Calculations on the transition state of the gas-phase reaction HCl + Si(OH)3(Si(OH)3) → SiH(OH)3 + SiCl(OH)3 (singlet path; second reactant: a molecular model of an oxygen vacancy, which is an Si-Si bond; surface modeled: silica) with ωB97X-D3(BJ) yield a length of the H-Cl bond being cleaved of 1.62 Å, a Mayer bond order for the H-Cl bond being cleaved of 0.38, a breaking Si-Si bond distance of 2.50 Å, a Mayer bond-order index for the dissociating Si-Si bond of 0.54, a H···Si separation in the nascent bond of 1.84 Å and a Mayer's bond order for the nascent hydrogen-silicon bond of 0.29. With optB88-vdW//r²SCAN+rVV10, we obtain for the reaction RuO4 → RuO3(H)* + O(H)* (in which its Ru-O bond parts, with what it took from the surface in brackets) on 4H-SiC(0001):H (one Si–H bond per topmost Si) (A = 0.98 nm² per cell) (remark: r2SCAN+rVV10 missed its lab check on barriers; on the hexagonally stacked one of this polytype's two terraces) an activation barrier from the adsorbed state of 0.49 eV, a transition-state energy relative to the separated reactants of 0.16 eV and a largest on-path barrier, referenced to a local minimum along the path of 1.78 eV. With r2SCAN, we obtain for Mo (Im-3m, no. 229) (uniaxial tension along [111] superimposed on a constant hydrostatic tensile stress of 2 GPa, other stress components relaxed, stress and strain relative to the hydrostatic state) a Cauchy stress at 1% tensile strain of 2.50 GPa, a Cauchy stress at 2.5% tensile strain of 6.08 GPa, a Cauchy stress at 5% tensile strain of 11.3 GPa, a Cauchy stress at 7.5% tensile strain of 15.6 GPa, a Cauchy stress at 10% tensile strain of 18.9 GPa and a Cauchy stress at 12.5% tensile strain of 21.5 GPa. Calculations on the reaction SiF4* → SiF3* + F* on Ir(111) with harmonic transition-state theory on RPBE//rev-vdW-DF2 yield a log₁₀(k_−1/s⁻¹), reverse step, per site with θ = 1 for each reacting adsorbate, T = 300 °C of 6.9 and a log10 of the reactive sticking coefficient at 300 °C of -16.4. Calculations on a Zn atom (bonded to 4 O at 1.91 to 1.99 Å) in a-InGaZnO4 (pristine structure from quench run 1) with r2SCAN (remark: such values missed their lab check; a learned potential made the glass) yield a ⁶⁷Zn quadrupole coupling C_Q (eQV_zz/h) of 22.0 MHz and an asymmetry η_Q of the quadrupole coupling tensor of 0.38. Calculations on V_O with added F near the a-HfO2/a-SiO2 interface (at a depth of 1.2 Å in amorphous HfO2 from interface 1) with HISS (remark: one site in one model; includes a wider rearrangement of the stack; not checked against measurements) yield a detachment energy of fluorine as a free atom, with the charge state staying at +1 of 7.05 eV and an energy released on binding a free F atom, with the Fermi level at the conduction-band minimum of amorphous HfO2 of 4.99 eV. With r2SCAN, we obtain for the fcc Rh(111) / 7 atomic planes of N-terminated WC-type TaN(0001) / fcc Rh(111) junction (stack listed bottom to top, 16:13:16 surface unit cells, maximum strain 1%, twist between close-packed rows of successive crystals 14° then 14°, leads twinned) (remark: an idealized interface) a lower-interface interlayer spacing, Rh–TaN of 1.81 Å, a shortest interfacial Rh-N distance, bottom Rh to TaN of 1.97 Å and a shortest interfacial Rh-Ta distance, bottom Rh to TaN of 2.97 Å. With RPBE//r²SCAN+rVV10, we obtain for the etch step *W + *F → WF(g) (the W is an adatom, and takes F from the terrace) on W(110) with 0.9 F/nm² on the terrace (surface area of 1.13 nm² per cell) (remark: not checked against measurements; a structure isn't fully relaxed) an energy change of the surface reaction up to the adsorbed products, without desorption of 0.02 eV. Calculations on the reaction [C5H7O2]* + Hf(NMe2)4 → NMe2* + [C5H7O2]Hf(NMe2)3* (Hf(NMe2)4 = tetrakis(dimethylamido)hafnium) at a full inhibitor layer of acetylacetone (enol) (bound by Hacac → C5H7O2* + ½ H2; 3.4 per nm²) on bare TiN(100) slab (1.78 nm² surface unit cell, gas-phase pressure of 10 Pa) with transition-state theory on r²SCAN+rVV10 (remark: not checked against measurements; from a constrained structure, not a true saddle; its electronic state is in doubt; the final products' energy is unknown; with estimated vibrations) yield a log10 of the site-normalised net rate (s⁻¹) at 150 °C, parallel reactions not considered of -42.0, a log10 of the site-normalised net rate (s⁻¹) at 250 °C, parallel reactions not considered of -35.4 and a log10 of the site-normalised net rate (s⁻¹) at 350 °C, parallel reactions not considered of -30.9. Calculations on the ligand transfer F* + SiCl2(CH3)2 → Cl* + SiFCl(CH3)2, which hands Cl to a top Al atom (originally bonded to 5 F) on a-AlF3 (surface area of 1.39 nm² per cell) with rev-vdW-DF2//r²SCAN+rVV10 (remark: not checked against measurements; one site of one small amorphous model) yield a binding energy of the reactant on the surface before reaction (negative if bound) of -0.97 eV, a reaction energy from the separated reactants to the separated products of -0.10 eV, an energy of the adsorbed products relative to the separated reactants, before desorption of -0.43 eV and an E_des(product) of 0.33 eV. Calculations on gaseous RuClBr2⁺ (triplet, cation of: dibromochlororuthenium) with r²SCAN-D4//ωB97X-D3(BJ) (remark: a ground state's spin is unsure) yield an electronic energy of the quintet relative to the triplet of 0.08 eV. With PBEsol ΔSCF on r²SCAN geometries, we obtain for F on O's site next to Mg on Zn's site in wurtzite ZnO (P63mc) (charge +1, atom: F with 1 Mg at 1.97 Å and 3 Zn at 2.21 to 2.27 Å, part of the defect) (remark: such values missed their lab check, which had only other elements) a F 1s BE shift referenced to the fluorine-on-oxygen defect with charge +1 of 0.35 eV. With DD-PBE0 on r²SCAN geometries, we obtain for an extra Ca atom in amorphous sp²-bonded BN (most stable site in each amorphous cell, cell-averaged) (remark: not checked against measurements; the glass is a bond-switching model; the guest binds to a flaw of the glass in some cells; this method may prefer other sites; a charge between them is left out, as it didn't stay on the guest) a (2+/0) thermodynamic transition level above the valence band edge of 1.96 eV. Calculations on the gas-phase dissociative ionization e⁻ + Y(iPr-fmd)2 → Y(iPr-fmd) + iPr-fmd⁺ (rearranged) + 2 e⁻ (iPr-fmd: N,N'-diisopropylformamidinato) with B2GP-PLYP-D3(BJ)//ωB97X-D3(BJ) (remark: not checked against measurements) yield a 0 K thermochemical threshold energy of 10.40 eV. With r²SCAN with spin–orbit coupling, we obtain for BaAu2Sn2 (P4/nmm) (r2SCAN structure) a v_F (Fermi-surface average) of 7.55 ×10⁵ m/s. With B2GP-PLYP-D3(BJ)//ωB97X-D3(BJ), we obtain for gaseous HfCl4(PMe3) (name: tetrachloro(trimethylphosphine)hafnium) (remark: not checked against measurements) a vertical IE of 9.41 eV, a first adiabatic ionization energy of 8.48 eV, an EA_vert of 0.28 eV, an AEA of 0.74 eV and a vertical photodetachment energy of the anion of 1.42 eV.